cadmium telluride (space group F-43m, cubic), tensile loading in the [100] direction, uniaxial stress state | r2SCAN (remark: past the first instability in r2SCAN) | true tensile stress (at 32.5% tensile strain): 11.5 GPa | true tensile stress (at 35% tensile strain): 12.2 GPa | true tensile stress (at 37.5% tensile strain): 12.8 GPa | true tensile stress (at 40% tensile strain): 13.2 GPa | true tensile stress (at 42.5% tensile strain): 13.4 GPa | true tensile stress (at 45% tensile strain): 13.3 GPa
cleavage of the RuO(OH)–OH bond in gas-phase RuO(OH)2 | PBE0-D3(BJ)//ωB97X-D3(BJ) (remark: not checked against measurements; a ground state's spin is unsure) | bond dissociation energy at 0 K: 3.50 eV
the gas-phase ion-pair formation e⁻ + AlMe(OEt) → AlMe⁺ + OEt⁻ + e⁻ | CCSD(T)//ωB97X-D3(BJ) (remark: not checked against measurements) | thermochemical threshold energy at 0 K: 9.56 eV
a-HfF4, reaction Hf* + 4 F* + 4 Hacac(g) → Hf vacancy + Hf(acac)4(g) + 4 HF(g) at a top Hf atom (originally bonded to 6 F), cell area 1.39 nm² | HSE06-D3(BJ)//r2SCAN+rVV10 (remark: r2SCAN+rVV10 missed its lab check on which materials etch; one site of one small amorphous model) | overall reaction energy per atom removed: 2.78 eV
Al5Mo (space group R-3c), r2SCAN structure | HSE06 | mean Fermi velocity: 7.75 ×10⁵ m/s
gas-phase dissociation SiEt(NMe2) → SiEt + NMe2 | PBE0-D3(BJ)//ωB97X-D3(BJ) (remark: not checked against measurements) | bond dissociation energy at 0 K: 3.84 eV
amorphous In-Ga oxide (In:Ga = 1:5), Ga atom (neighbours O at 1.82, 1.83, 1.84 and 1.88 Å; nearest metal Ga at 3.03 Å; 3.05 Å from the defect) at interstitial H (charge 0; as H on metal; nearest metals Ga at 2.1 Å, Ga at 2.1 Å, Ga at 2.6 Å, Ga at 3.0 Å and Ga at 3.1 Å) | HSE06 on r2SCAN geometries (remark: a learned potential made the glass; this method's Ga and In couplings were 30 to 70% too small in two measured radicals; the isotropic part lacks core polarization; this form is never the stable one in HSE06) | isotropic ⁶⁹Ga hyperfine coupling: -15.7 MHz | principal ⁶⁹Ga hyperfine value (smallest in size): -14.5 MHz | principal ⁶⁹Ga hyperfine value (middle in size): -16.1 MHz | principal ⁶⁹Ga hyperfine value (largest in size): -16.6 MHz
Ta(NH)Cl2* → Ta(NH)Cl* + Cl* on the N-terminated ε-TaN(10-11) surface | r2SCAN+rVV10//rev-vdW-DF2 (remark: this method puts whole depositions too far uphill) | reaction energy (each species adsorbed separately): -0.15 eV
Langmuir-Hinshelwood step hfac* + N2H4* → Hhfac* + NH2NH* on Ru(0001), Hhfac: hexafluoroacetylacetone (enol), hfac: hexafluoroacetylacetonate | RPBE//rev-vdW-DF2 (remark: not checked against measurements) | reaction energy (each species adsorbed separately): -0.24 eV
hydroxylated ZrO2(-111) in the monoclinic phase, with 4.5 bridging OH/nm², reaction O-H* + HfCl4 → O-HfCl3* + HCl at a full inhibitor layer of butanal (bound by butanal + H* → C4H9O*; 3.0 per nm²), less one molecule per cell,, 1.33 nm² slab cell, gas phase at 10 Pa | transition-state theory on HSE06-D3(BJ)//r2SCAN+rVV10 (remark: not checked against measurements; from a constrained structure, not a true saddle; the true top may be higher; with estimated vibrations) | Arrhenius activation energy of the reaction from the adsorbed state (250 °C): 0.51 eV | log10 of the rate constant of the reaction from the adsorbed state in s⁻¹ (250 °C): 8.2 | log10 of the reaction probability per collision (250 °C): 0.0
polar Pca2₁ phase of Hf0.5Zr0.5O2 with 6.25 cat.% Ti, biaxially strained (-1%) (001) film, single Hf15Zr15Ti2O64 SQS, coherent polarization reversal by exchange of the polar and nonpolar spacer layers | HSE06 on r2SCAN+rVV10 geometries (remark: not checked against measurements) | switching barrier: 59.1 meV per formula unit
gas-phase reaction Rh(allyl)(C2H4)2 + NH3 → Rh(NH2)(C2H4)2 + propene | transition-state theory on ωB97M-V//PBE0-D3(BJ) (remark: not checked against measurements; the saddle lies below the separated products; the barrier from the reactants' complex may be much higher) | log10 of the rate per molecule in s⁻¹ under 100 Pa of the co-reactant (200 °C): -8.7 | log10 of the rate per molecule in s⁻¹ under 100 Pa of the co-reactant (300 °C): -6.8 | log10 of the rate per molecule in s⁻¹ under 100 Pa of the co-reactant (400 °C): -5.5
non-crystalline SiO2 with 4.1 surface OH groups per square nanometer, reaction O-H* + AlCl3 → O-AlCl2* + HCl, supercell area of 1.45 nm² | HSE06-D3(BJ)//r2SCAN+rVV10 (remark: r2SCAN+rVV10 missed its lab check on barriers; one patch of a glass that a learned potential made; the slab has a lower form) | transition-state energy (relative to the separated reactants): -1.14 eV
gas-phase dissociative electron attachment e⁻ + AcOMe → CH3OCO + CH3⁻, parent molecule: methyl acetate | B2GP-PLYP-D3(BJ)//ωB97X-D3(BJ) (remark: not checked against measurements) | thermochemical threshold energy at 0 K: 3.98 eV
the gas-phase reaction SiF(CH3)3 → SiF(CH2)(CH3) + CH4 | transition-state theory on r2SCAN-D4//PBE0-D3(BJ) with Lindemann falloff (remark: the same calculation in ωB97M-V missed its lab check on main-group rates) | log10 of the rate constant in s⁻¹ (300 °C, in 100 Pa of N2): -18.4
gas-phase reaction AsMe2(NCO) → AsMe2 + NCO | a collision-limit estimate on ωB97M-V//PBE0-D3(BJ) (remark: not checked against measurements) | log10 of an upper bound on the high-pressure rate constant in s⁻¹ (200 °C): -18.8 | log10 of an upper bound on the high-pressure rate constant in s⁻¹ (300 °C): -12.3 | log10 of an upper bound on the high-pressure rate constant in s⁻¹ (400 °C): -7.8
gas-phase reaction Si(OCH3)3(CH2CH2CH3) + cyclo[OSiH2OSiH2OSiH2] → Si(OCH3)2(CH2CH2CH3)(OSiH2OSiH2OSiH2OCH3), second reactant: a molecular model of a siloxane ring of three Si; surface modeled: silica | PBE0-D3(BJ)//ωB97X-D3(BJ) (remark: not checked against measurements; a lower saddle may exist) | transition-state enthalpy at 298 K (relative to the separated reactants, singlet path, step 1 of 2): 32.8 kJ/mol
interstitial H near the interface of amorphous SiO2 on amorphous InGaZnO4 (model 2), distance to interface 2 = 4.0 Å, in a-SiO2, CN(O) = 1 at q = +1, CN(Si) = 1 at q = -1 | HSE06 (remark: one site in one model; one charge is only metastable; its depth differs with its charge; this method missed its lab check) | transition level above valence band of amorphous InGaZnO4 (+1/0): 5.62 eV | transition level below conduction band of amorphous InGaZnO4 (+1/0): -3.00 eV | transition level above valence band of amorphous SiO2 (+1/0): 6.57 eV | transition level below conduction band of amorphous SiO2 (+1/0): 0.90 eV | transition level above valence band of amorphous InGaZnO4 (+1/-1): 4.08 eV | transition level below conduction band of amorphous InGaZnO4 (+1/-1): -1.46 eV
gas-phase ion-pair formation e⁻ + GaH(NEtMe) → Ga(NEtMe)⁺ + H⁻ + e⁻ | PBE0-D3(BJ)//ωB97X-D3(BJ) (remark: not checked against measurements) | thermochemical threshold energy at 0 K: 7.91 eV
hafnia (space group P21/c, monoclinic), monoclinic baddeleyite, a < b < c, β = 100°, under uniaxial compressive stress along [010] | r2SCAN (remark: past the first instability in r2SCAN) | transverse strain (perpendicular to the load and to [100], at 10% compressive strain): 4.5 %
AlN(10-10), with one NH2 on each top Al and one H on each top N, reaction N-AlMeCl* + H → N-AlCl(CH2)* + H2 (hydrogen abstraction by a radical; following N-H* + AlMe2Cl → N-AlMeCl* + CH4; the grafted Al is bonded to one N and one NH2 of the surface), 0.93 nm² cell | RPBE//r2SCAN+rVV10 (remark: not checked against measurements) | reaction energy (from the separated reactants to the separated products): -0.27 eV | reaction energy (from the separated reactants to the adsorbed products, before desorption): -0.24 eV | desorption energy of the gaseous product: -0.02 eV
interstitial H near the interface between nitrided SiO2 and the polar faces of 4H-SiC, 4.9 Å into the 4H-SiC from interface 1, the Si face, (0001), of 4H-SiC against nitrided SiO2, bonded to 1 C + 1 Si at charge +1, bonded to 4 Si at charge -1 | HSE06 (remark: one site in one model; this method missed its lab check) | isotropic H-1 hyperfine coupling of the atom with the most spin (charge state 0): 1051.6 MHz
amorphous Sn–Zn mixed oxide, Sn:Zn = 2:1 in at.% | r2SCAN (remark: a learned potential made the glass; not checked against measurements) | share of linked metal-oxygen polyhedra that share a corner: 74 % | share of linked metal-oxygen polyhedra that share an edge: 25 % | share of linked metal-oxygen polyhedra that share a face: 1 %
(33-62) twin in MoP (WC prototype) | r2SCAN (remark: not checked against measurements) | work of separation: 3.21 J/m²